- C₈H₅N₄NaO₄ in P1̄, no. 2: r2SCAN+rVV10 bulk over shear modulus 2.28, longitudinal sound speed 4.22 km/s, transverse sound speed 2.22 km/s, mean sound speed 2.48 km/s, Debye temperature 331 K, minimum lattice thermal conductivity 0.96 W/(m K)
- Y₁₀Au₃As₈O₁₀ in I4, no. 79: r2SCAN meta-GGA plasma frequency 2.84 eV, rms Fermi velocity 10.7 ×10⁵ m/s, resistivity times mean free path 65.3 ×10⁻¹⁶ Ω m², lowest plasma frequency 0.13 eV, highest plasma frequency 3.48 eV, resistivity times mean free path along best axis 43.6 ×10⁻¹⁶ Ω m²
- Cs₂NaCu₂Cl₆ in C2/m, no. 12: HSE06 hybrid DFT sizes of the largest moments within atomic spheres (Cu) 0.35 μB
- Sc₂Fe₃Ge in P6₃/mmc, no. 194: r2SCAN meta-GGA permittivity at 633 nm (ε1) -1.7, permittivity at 633 nm (ε2) 24
- ScMg₃Pd₃ in R3m, no. 160: r2SCAN meta-GGA quadrupole coupling size (Mg) 9.37 MHz, highest NQR line (Mg) 2.80 MHz, field gradient Vzz (Pd) 12.5 ×10²¹ V/m², field gradient's asymmetry (Pd) 0.19, quadrupole coupling size (Pd) 200 MHz, highest NQR line (Pd) 59.6 MHz
- PuPt2GeH in Cmcm: r2SCAN meta-GGA quadrupole coupling size (H) 0.067 MHz, highest NQR line (H) 0.051 MHz
- Ni₂Fe₃W(PO₄)₆ in R3, no. 146: r2SCAN+U elastic constant (C11) 252 GPa, elastic constant (C12) 121 GPa, elastic constant (C13) 93.0 GPa, elastic constant (C33) 199 GPa, elastic constant (C44) 50.6 GPa, elastic constant (C14) -0.7 GPa
- SrCa₂YPt in P4/mmm, no. 123: r2SCAN meta-GGA states at the Fermi level per eV per atom of its element (Sr 4d) 0.84, states at the Fermi level per eV per atom of its element (Ca 3d) 0.31, states at the Fermi level per eV per atom of its element (Y 4d) 0.83, states at the Fermi level per eV per atom of its element (Pt 5d) 0.077